Compound, Space group, Case, Method, Remark, Substitution energy E_sub [eV]
intermetallic Mg4Ag3In, P4/mmm, "Tl at the In position (TlIn), site fraction 1/4", PET-OMAD-S (machine-learned potential), -, 0.2
baddeleyite-type TiO2, P21/c, "Cu substituting for Ti, 1 in 8", HSE06 hybrid DFT, doubtful: it includes the strain energy of another functional's geometry, 11.2
ordered In0.375Ga0.625Sb, P-4m2, "Zn at the In position (ZnIn) (site 2 of 2), site fraction 1/6", HSE06 hybrid DFT, doubtful: it includes the strain energy of another functional's geometry, 0.5
Ca3SiO, Imma, "S at the O position (SO), site fraction 1/6", vdW-DF, doubtful: it includes the strain energy of another functional's geometry, 3.3
wurtzite cadmium selenide, -, "Lu at the Cd position (LuCd), site fraction 1/18", PET-OMAD-S (machine-learned potential), -, -1.6
Hf2Si, I4/mcm, "Zr substituting for Hf, 1 in 16", PET-MAD-S 1.6 (machine-learned potential), -, -0.1
InGa2PAs2, Cm, "S at the As position (SAs) (next to 3 Ga and 1 In), site fraction 1/12", DFT-LDA, doubtful: it includes the strain energy of another functional's geometry, 0.1
ordered Ga0.75Al0.25Te0.25Se0.75, P3m1, "Br at the Te position (BrTe) (next to 3 Al), site fraction 1/6", r2SCAN+D3(BJ)-ATM, -, 0.5
rock-salt SrO, Fm-3m, "Ti substituting for Sr, 1 in 16", DFT (PBEsol), -, 2.5
GaAl5N3P3, P3m1, "Te substituting for P (next to 4 Al), 1 in 12", HSE06 hybrid DFT, doubtful, 2.1
ordered Ga0.75Al0.25P0.5As0.5, Amm2, "Sb at the As position (SbAs), site fraction 1/8", DFT (PBEsol), -, 0.8
barium disilicide (BaSi2), C2/m, "Ga at the Si position (GaSi) (site 2 of 2), site fraction 1/16", optB88-vdW, doubtful: it includes the strain energy of another functional's geometry, -0.6
cobalt nickel antimonide (CoNi2Sb), P4/mmm, "Pb at the Sb position (PbSb), site fraction 1/8", BLYP, doubtful: it includes the strain energy of another functional's geometry, 1.0
palladium nickel selenide (Pd3NiSe4), P42/m, "Sb at the Pd position (SbPd) (site 1 of 2), site fraction 1/12", DFT (PBEsol), -, 0.5
calcium indate (CaIn2O4), Cmcm, "N at the O position (NO) (next to 2 Ca and 3 In), site fraction 1/16", DFT (PBEsol), -, 5.0
MgAg2Zn, Fm-3m, "Ga substituting for Mg, 1 in 8", SOGGA, doubtful: it includes the strain energy of another functional's geometry, 0.4
Ta3WCu4Al4, Cm, "Ti substituting for Ta (next to 7 Al, 5 Cu, 1 Ta and 3 W), 1 in 9", DFT (PBEsol), -, 0.0
HgZn5S5Se, P3m1, "Te at the S position (TeS) (site 5 of 5), site fraction 1/20", DFT (PBEsol), -, 1.2
titanium palladium telluride (TiPdTe4), P-3m1, "Pb at the Ti position (PbTi), site fraction 1/4", MACE-MPA-0 (machine-learned potential), doubtful: it includes the strain energy of another functional's geometry, 1.8
GeCu2O4, C2/c, "Cr at the Ge position (CrGe), site fraction 1/4", DFT (PBEsol), doubtful: it relaxed to a cell whose proportions differ from the given one's by over 8%, -1.3
ordered Sn0.125Si0.875C, C2, "Ge at the C position (GeC) (site 1 of 4), site fraction 1/24", HSE06 hybrid DFT, doubtful: the cell isn't fully relaxed, 3.7
NbW3S7Te, P3m1, "N at the S position (NS) (site 4 of 7), site fraction 1/21", rVV10, -, 1.7
4H-germanium, -, "substitutional Br dopant (BrGe) (site 2 of 2), site fraction 1/32", rev-vdW-DF2, doubtful: it includes the strain energy of another functional's geometry, 0.8
BaIr8P4, P-1, "Te substituting for P, 1 in 8", r2SCAN+SOC, doubtful: it includes the strain energy of another functional's geometry, 2.6